Crystal; Space group; Case; Method; Remark; Result
silicon (Si); -; O–Zn defect pair (Oᵢ–Zn_Si), charge -1, spin 1/2, about Cs symmetry, nucleus: Si with 4 Si at 2.36 to 2.37 Å, 5.56 Å from the atom with the most spin; r2SCAN on HSE06 geometries; the isotropic part lacks core polarization; "isotropic ²⁹Si hyperfine coupling a -41.1 MHz; axial ²⁹Si hyperfine coupling b (A∥ = a + 2b) -5.66 MHz"
SiHF(ads) → SiH(ads) + F(ads) on the Mo(110) surface; -; -; r2SCAN+rVV10//rev-vdW-DF2; the same calculation in rev-vdW-DF2 missed its lab check; activation barrier from the adsorbed reactant 1.02 eV
Mo-doped Ir(100) (one substitutional dopant, site 3.8 Å below the surface); -; -; rev-vdW-DF2; the real surface reconstructs, unlike this one; "height of Mo above the clean surface's top atoms -3.78 Å; displacement of Mo from the lattice site 0.01 Å; distance from Mo to the nearest Ir 2.70 Å; Bader charge of Mo 1.05 e; largest displacement of a host atom 0.04 Å"
hexagonal AgBiCa; P6₃/mmc, no. 194; geometry optimized at the r²SCAN level; PBEsol + Boltzmann transport with a constant relaxation time; "the same calculation in r2SCAN missed its lab check on Hall coefficients for a constant mean free path; without dispersion, so weakly bound layers or chains may lie too far apart; its Fermi surface is small, so slight doping could change this greatly; the mean Hall coefficient's sign depends on the scattering that is assumed; so anisotropic that a polycrystal's value can lie far from the mean"; "ordinary weak-field Hall coefficient at 295 K (negative if electron-like) (field along a) 33.3 ×10⁻¹⁰ m³/C; ordinary weak-field Hall coefficient at 295 K (negative if electron-like) (field along c) -15.7 ×10⁻¹⁰ m³/C; ordinary weak-field Hall coefficient at 295 K (negative if electron-like) (averaged over directions) 17.0 ×10⁻¹⁰ m³/C"
amorphous Ga-Zn-O with Ga:Zn = 1:2; -; "Zn atom (neighbours O at 1.90, 1.92 and 1.93 Å; nearest metal Zn at 2.94 Å; 2.36 Å from the defect) at an O vacancy (charge +1; the missing O was bonded to 4 Zn; nearest metals Zn at 1.8 Å, Zn at 2.4 Å, Zn at 2.5 Å, Zn at 2.5 Å and Ga at 3.2 Å)"; HSE06 on r2SCAN geometries; "a learned potential made the glass; this form is never the stable one in HSE06"; "net s spin on the atom (in its PAW sphere) 0.009 electrons; net p spin on the atom (in its PAW sphere) 0.018 electrons; net d spin on the atom (in its PAW sphere) 0.013 electrons"
reaction Al(iPr-amd)(CH3)* → Al(iPr-amd)* + CH3* on Al-terminated θ-CuAl2(001); -; iPr-amd: N,N'-diisopropylacetamidinate; r2SCAN+rVV10//rev-vdW-DF2; this method puts whole depositions too far uphill; reaction energy (each species adsorbed separately) 0.36 eV
amorphous phase of In-Ga-Zn-O with 3:1:1 cation stoichiometry; -; "O atom (bonded to 1 In, 1 Ga and 2 Zn; to 2 In, 1 Ga and 1 Zn without the defect; 2.17 Å from the defect) at an O vacancy holding one H (charge +1; as H on metal; the missing O was bonded to 2 In and 1 Zn; nearest metals In at 1.8 Å, Zn at 1.9 Å, In at 2.1 Å, In at 3.3 Å and Zn at 3.4 Å)"; r²SCAN; "such values missed their lab check; a learned potential made the glass; includes a lasting rearrangement of the glass"; "quadrupole coupling C_Q of ¹⁷O -2.03 MHz; field-gradient asymmetry η 0.77"
bare α-Al2O3(0001); -; "C atom (bonded to 3 H and C; one of 6 alike) of intact adsorbed SiH2(NHtBu)2, coverage 0.73 per nm²"; r2SCAN+rVV10; "partly dissociated, with a bond stretched by over 18%; a bond of the surface opens"; "bond length C-H 1.09 Å; bond length C-C 1.53 Å; height above the adsorbate-free surface's top heavy atom 3.3 Å"
Cl on O's site in amorphous In-Ga-Zn oxide (In:Ga:Zn = 4:2:3); -; Fermi level at the conduction band minimum, against ½Cl2 and ½O2; DD-PBE0; "a learned potential made the glass; not checked against measurements; some of its traps are shallow in r2SCAN, and may ionise in a larger cell"; standard deviation over sites of the formation energy (charge -1) 0.66 eV
V_N near the Al₀.₂₅Ga₀.₇₅N/GaN(0001) interface, with the Al₀.₂₅Ga₀.₇₅N pseudomorphic; -; 0.9 Å deep in GaN from interface 2, the N-polar (0001̄) face of GaN in contact with Al₀.₂₅Ga₀.₇₅N, coordinated by 1 Al and 3 Ga; HSE; "one site in one model; this method missed its lab check"; isotropic Ga-69 hyperfine coupling of the atom with the most spin (charge state 0) 1410.2 MHz
Ir substituting for W in amorphous Ru₄₆W₂₈N₂₆; -; averaged over sites; r²SCAN; "not checked against measurements; a learned potential made the glass; some hops end in hardly any well; only 2 sites gave a value; sites were chosen for an easy hop of the host's atom"; "barrier to hop into a neighbouring W vacancy 1.34 eV; activation energy of the vacancy hop relative to W's own (barrier difference less binding) 0.08 eV"
Ti(SH)₄⁺ → SH⁺ + Ti(SH)₃ (gas phase); -; -; ωB97M-V//ωB97X-D3(BJ); "not checked against measurements; unsure, as CCSD(T) disagrees"; dissociation energy at 0 K 4.11 eV
atomistic model 2 of a layer of SiO₂ on top of Si₃N₄; -; "O atom (bonded to 2 Si at 1.61 Å with an angle of 152°; 5.7 Å into the amorphous SiO2 from the interface) in a stack"; PBEsol ΔSCF on HSE06 geometries; "atoms' shifts narrowly missed their lab check; one small model of the interface"; "core-level O 1s binding-energy shift (relative to the mean line inside the amorphous SiO2) -0.14 eV; initial-state part of the O 1s shift (relative to the mean line inside the amorphous SiO2) -0.12 eV; final-state (screening) part of the O 1s shift (relative to the mean line inside the amorphous SiO2) -0.02 eV"
amorphous phase of In-Ga-Zn-O with 1:2:1 cation stoichiometry; -; "Zn atom (bonded to 4 O; to 5 O without the defect; 3.82 Å from the defect) at interstitial H (charge +1; as a hydroxyl; nearest metals Ga at 2.4 Å, Ga at 2.4 Å, Zn at 2.4 Å, Ga at 2.7 Å and Zn at 2.8 Å)"; r²SCAN; "such values missed their lab check; a learned potential made the glass"; "quadrupole coupling C_Q of ⁶⁷Zn 23.5 MHz; field-gradient asymmetry η 0.47"
neutral Te atom interacting with a neutral Lu atom in vacuum; -; state: lowest found, energy reference: free atoms; scalar-relativistic MP2; not checked against measurements; "interaction energy (0.6 Å apart) 2138.7 eV; interaction energy (0.7 Å apart) 1219.8 eV; interaction energy (0.8 Å apart) 716.2 eV; interaction energy (0.9 Å apart) 438.7 eV; interaction energy (1 Å apart) 280.3 eV; interaction energy (1.1 Å apart) 183.4 eV"
neutral P atom interacting with a neutral Cd atom in vacuum; -; collision treated classically, repulsive wall only, lowest state found, as a function of relative translational energy; scalar-relativistic CCSD(T); "not checked against measurements; a point of its curve is missing; less sure, as one determinant describes the pair poorly"; "momentum-transfer cross section (at 1000 eV) 1.23 Å²; momentum-transfer cross section (at 3000 eV) 0.592 Å²"
bare tungsten(110); -; "tetrakis(dimethylamido)hafnium adsorbed on a full inhibitor layer of diethyl sulfide (bound by Et2S → C2H5S* + C2H5*; 2.7 per nm²), less one molecule per cell,, 1.48 nm² of surface per supercell"; transition-state theory on rev-vdW-DF2//r2SCAN+rVV10; "not checked against measurements; with estimated vibrations"; "Arrhenius activation energy of molecular desorption (250 °C) 0.69 eV; log10 of the rate constant of molecular desorption in s⁻¹ (150 °C) 10.9; log10 of the rate constant of molecular desorption in s⁻¹ (250 °C) 12.5"
electron-impact fragmentation of WF₂Cl₂ gas into the cation WF₂Cl⁺ and the atomic anion Cl⁻; -; -; PBE0-D3(BJ)//ωB97X-D3(BJ); "not checked against measurements; a ground state's spin is unsure"; thermochemical threshold energy at 0 K 8.59 eV
amorphous hydrogenated silicon carbonitride (a-SiCN:H) containing 39 at.% hydrogen (Si₃₆N₂₂C₂₈H₅₄ model); -; reaction Si-C + NH3 → Si-NH2 + H-C of one molecule with one Si-C bond, minimum from a search over such bonds; rev-vdW-DF2 on r2SCAN+rVV10 geometries; "barely checked against measurements; the glass is a bond-switching model; probably about 0.2 eV too low, to judge by coupled cluster on molecules"; transition-state energy (relative to the free gas and the empty glass) 0.69 eV
CHNH₂ on the Mo/Si-terminated (110) surface of tetragonal MoSi₂; -; -; rev-vdW-DF2; -; "net Bader charge on the adsorbate -1.20 e; work function change on adsorption (one adsorbate per 1.25 nm²) -0.56 eV; highest harmonic wavenumber of the adsorbate 3381 cm-1"
methylated amorphous SiO2 (a model of SiOCH), with 2.8 Si-CH3 and 1.4 OH per nm²; -; reaction O-H* + SiH3(NiPr2) → O-SiH3* + HNiPr2 (SiH3(NiPr2) = (diisopropylamino)silane), 1.45 nm² cell; HSE06-D3(BJ)//r2SCAN+rVV10; "not checked against measurements; one patch of a glass that a learned potential made; the slab may have a lower form"; "reaction energy (from the separated reactants to the adsorbed products) -1.32 eV; reaction energy (from the separated reactants to the separated products) -0.86 eV; desorption energy of the gaseous product 0.46 eV"
neutral Y atom interacting with a neutral Tl atom in vacuum; -; state: lowest found, energy reference: free atoms; scalar-relativistic PBE0; not checked against measurements; "interaction energy (0.35 Å apart) 10657.3 eV; interaction energy (0.4 Å apart) 7347.5 eV; interaction energy (0.45 Å apart) 5150.0 eV; interaction energy (0.5 Å apart) 3673.1 eV; interaction energy (0.6 Å apart) 2011.3 eV; interaction energy (0.7 Å apart) 1182.6 eV"
clean Si(001)-(2×1) surface with one Sn substituted just below the reaction site; -; reaction AsH3(g) → AsH2* + H* (dissociative adsorption) at the two atoms of one dimer (bare Si and bare Si), slab model with a 2.36 nm² lateral cell; transition-state theory on HSE06-D3(BJ)//r2SCAN+rVV10; "r2SCAN+rVV10 missed its lab check on barriers; the adsorbed state is at another site"; "log10 of the rate constant of crossing the barrier in s⁻¹ (from the adsorbed state, 400 °C) 7.6; log10 of the rate constant of crossing the barrier in s⁻¹ (from the adsorbed state, 600 °C) 8.7; log10 of the rate constant of crossing the barrier in s⁻¹ (from the adsorbed state, 800 °C) 9.4; log10 of the rate constant of crossing the barrier in s⁻¹ (from the adsorbed state, 1000 °C) 9.9"
RuAl(001)/BaTiO₃(001)/RuAl(001) capacitor (P4mm film, Ru-terminated electrodes) under short-circuit boundary conditions; -; 16 cation planes thick, ending in TiO2 below and BaO above, CsCl-type RuAl strained to fit the film, abrupt single-domain model, at the top electrode; TASK on r2SCAN+rVV10 geometries; "the same calculation in r2SCAN+rVV10 missed its lab check; the electrode is strained by up to 5.9%; carriers spilled into the film in r2SCAN+rVV10, so barriers and fields reflect a pinned band edge, not the interface; includes any change in the interface's bonding"; change in the electron barrier on polarization switching (pointing away from the electrode minus toward it) 0.04 eV
bare RuAl(110); -; "surface Al atom (bonded to 6 Ru and 4 Al, and to Cl of the adsorbate; 0.1 Å below the adsorbate-free surface's top heavy atom) beside intact adsorbed WCl6, coverage 1.00 per nm²"; r2SCAN ΔSCF on r2SCAN+rVV10 geometries; "its lab check passed, but had no case like this; its calibration, in a metal, may not carry over; at best metastable, as a reacted form is lower"; core-level Al 2p3/2 binding energy (from the Fermi level, calibrated to one measured line) 72.18 eV
aqueous conversion of [Cu(SO4)(H2O)3]⁻ (roughly tetrahedral, singlet, ligand bound by 1 sulfuryl O) to [Cu(SO4)(H2O)2]⁻ (T-shaped, singlet, ligand bound by 1 sulfuryl O); -; "balanced by liquid water; ligand, in any protonation state: sulfate"; ωB97M-V/SMD//B3LYP-D4 with no outer waters; not checked against measurements; standard Gibbs energy change at 25 °C -4.2 kJ/mol
reaction AlH2(Me-amd)* → AlH(Me-amd)* + H* on Al/Ir-terminated IrAl(110); -; Me-amd: N,N'-dimethylacetamidinate; r2SCAN+rVV10//rev-vdW-DF2; "the same calculation in rev-vdW-DF2 missed its lab check; a bond is so stretched that an adsorbate may be little more than its pieces"; activation barrier from the adsorbed reactant 0.18 eV
the aqueous cleavage of the Si-Si bond of Si(NH2)3-SiH3 (a cluster model of silicon-rich nitride) by HF; -; 3 further explicit waters, etchant at 1 mol/L, associative path; PBE0-D3(BJ)/SMD//B3LYP-D4; "this method missed its lab check; probably overstates the barrier, as another protonated group would leave first"; "Gibbs energy barrier at 25 °C (largest rise from the reactants or any minimum reached first, even off the path) 68.8 kJ/mol; log10 of the Eyring rate per bond in s⁻¹ (25 °C, 1 mol/L of etchant) 0.7"
wurtzite-type AlN containing Zr at 6.25% of cation sites and charge-balancing cation vacancies at 2.08% of cation sites; -; (0001) film, 0% biaxial strain, one Al₄₄Zr₃N₄₈ SQS; HSE06 on r2SCAN+rVV10 geometries; this method missed its lab check; calculated band gap (counting any defect levels) 3.71 eV
the aqueous equilibrium [TeOF2(OH)3]⁻ ⇌ [TeO2F2(OH)2]²⁻ + H⁺; -; -; ωB97M-V/SMD//B3LYP-D4 with 12 explicit outer waters plus a DLPNO-CCSD(T) correction found without them; "the same calculation in ωB97M-V/SMD missed its lab check; the method's mean absolute error on like measurements is 1.9 log units"; pKa at 25 °C 5.5
InP(001) 2×2 surface under H coverage; -; neutral Sb atom on P's site, one H atom per surface dimer, 1.39 nm² supercell; RPBE//r2SCAN+rVV10; r2SCAN+rVV10 missed its lab check; "segregation energy from the ninth atomic layer to the top atomic layer (a covered site) (negative if favourable) -0.05 eV; segregation energy from the ninth atomic layer to the top atomic layer (a threefold site next to one anion) (negative if favourable) -0.74 eV; segregation energy from the ninth atomic layer to the third atomic layer (negative if favourable) -0.45 eV; segregation energy from the ninth atomic layer to the fifth atomic layer (negative if favourable) -0.04 eV; segregation energy from the ninth atomic layer to the seventh atomic layer (negative if favourable) -0.08 eV"
EtOH adsorbed on hydroxylated β-Ga2O3(010), with 5.8 terminal OH and 5.8 bridging OH per nm²; -; associative (non-dissociative) adsorption at 0.73 nm⁻²; rev-vdW-DF2//r2SCAN+rVV10; not checked against measurements; adsorption energy (negative if bound) -0.90 eV